Calculated properties

rev-vdW-DF2 run on CH3C(CH2)CHC(CH3)CH2O* + O* -> CH3C(CH)CHC(CH3)CH2O* + OH* on Ru (10-11) finished: r(C···H) of the scissile bond in the transition structure = 1.49 Å, TS H···O distance (bond formation) = 1.35 Å, abs(ν_imag) at the TS, rigid slab = 1627 cm⁻¹, net Bader charge of the adsorbate at the transition state = -1.65 e, zero-point energy contribution to the forward activation barrier = -0.14 eV
rev-vdW-DF2 run on decomposition of surface-bound CHCHCHCHCCHO to surface-bound CCHCHCHCCHO and hydrogen adatom on Ir(211) finished: r(C···H) of the scissile bond in the transition structure = 1.41 Å, abs(ν_imag) at the TS, rigid slab = 627 cm⁻¹, net Bader charge of the adsorbate at the transition state = -0.65 e, zero-point energy contribution to the forward activation barrier = -0.12 eV
rev-vdW-DF2 run on decomposition of surface-bound CH3C(CH)CH3 to surface-bound CH3C(C)CH3 and hydrogen adatom on Rh(111) finished: r(C···H) of the scissile bond in the transition structure = 1.49 Å, abs(ν_imag) at the TS, rigid slab = 678 cm⁻¹, net Bader charge of the adsorbate at the transition state = -0.20 e, zero-point energy contribution to the forward activation barrier = -0.09 eV
rev-vdW-DF2 run on decomposition of surface-bound CHCHCHCHCC to surface-bound CCHCHCHCC and hydrogen adatom on Mo(111) finished: r(C···H) of the scissile bond in the transition structure = 1.45 Å, abs(ν_imag) at the TS, rigid slab = 783 cm⁻¹, net Bader charge of the adsorbate at the transition state = -2.64 e, zero-point energy contribution to the forward activation barrier = -0.13 eV
rev-vdW-DF2 run on the reaction CH3CH(CH3)NCHCH3* → CH3CH(CH3)NCCH3* + H* on Al/Ni-terminated NiAl(110) finished: r(C···H) of the scissile bond in the transition structure = 1.60 Å, abs(ν_imag) at the TS, rigid slab = 750 cm⁻¹, net Bader charge of the adsorbate at the transition state = -0.99 e, zero-point energy contribution to the forward activation barrier = -0.15 eV
rev-vdW-DF2 run on decomposition of surface-bound CH3CH to surface-bound CH2CH and hydrogen adatom on Co(0001) finished: r(C···H) of the scissile bond in the transition structure = 1.52 Å, abs(ν_imag) at the TS, rigid slab = 891 cm⁻¹, net Bader charge of the adsorbate at the transition state = -0.50 e, zero-point energy contribution to the forward activation barrier = -0.12 eV